1. cubic ScN (scandium nitride) in Fm-3m, under (001)[110] shear, all other stress components relaxed: DFT-r2SCAN (remark: past the first instability in r2SCAN) interatomic distance of the most elongated Sc-N neighbor pair at 21% applied shear strain 2.362 angstrom, interatomic distance of the most elongated Sc-N neighbor pair at 24.5% applied shear strain 2.410 angstrom, interatomic distance of the most elongated Sc-N neighbor pair at 28% applied shear strain 2.467 angstrom, interatomic distance of the most elongated Sc-N neighbor pair at 31.5% applied shear strain 2.533 angstrom